Formula	Symmetry	Case	Method	Remark	Result	observed
Al₃Ga₅Te₄Se₂S₂	-	sheet	SevenNet-l3i5 (machine-learned potential)	-	mixing enthalpy ΔH_mix with respect to Ga₄Te₂SeS and Al₄Te₂SeS in the same 2D structure -10.85 meV per atom	-
alpha-tungsten(VI) oxide(100)	No. 130	13.1-Å-thick slab	vdW-DF-cx	-	electron affinity χ 7.3 eV	WO3 (P21/c): electron affinity = 6.4 eV
AlTaCSi	No. 160	-	DFT-r2SCAN	-	cell parameter a 3.038 Å; c lattice constant 19.73 Å; mass per unit volume 7.833 g/cm3; average nearest-neighbor distance 2.244 Å; minimum atomic pair distance r_min 2.027 Å	-
IrPtCu₂Al₈	No. 89	-	DFT-PBEsol	-	ΔE_f -0.4 eV atom⁻¹	-
2H-lanthanum dibromide	-	-	optB88-vdW	doubtful	DOS within ~0.4 eV of E_F 0.866 states/eV per atom	-
HfSnS₂Se₂	No. 10	-	SevenNet-0+D3(BJ) (machine-learned potential)	-	incompressibility 34 GPa	-
KFe₂As₂	No. 139	-	DFT (LDA)	-	DOS within ~0.4 eV of E_F 0.845 states/eV per atom; electron spin polarization in an energy window around E_F -41.61 %; maximum spin magnetic moment on a single atom 0.572 μ_B	-
MoSTe	R3m	sheet, 2 layers	rVV10	-	calculated band gap E_g 0.0 eV	-
KSnAs	No. 186	neutral interstitial Li atom (Liᵢ), 24-atom cell, chemical potentials of the pure elements	DFT-r2SCAN	-	formation energy 0.6 eV	-
Al₂PAs	No. 160	neutral native As interstitial (Asᵢ), 52-atom host supercell	DFT (LDA)	-	maximum host-atom displacement Δr_max 1.063 Å	-
MgGeAsP	No. 24	-	DFT-PBE	-	cell volume per atom 24 Å³ per atom	-
PbSi₁₁	No. 156	Al on the Si site (AlSi) (site 5 of 11), 1 of 44 replaced	DFT-r2SCAN	-	ΔE_sub 0.3 eV	-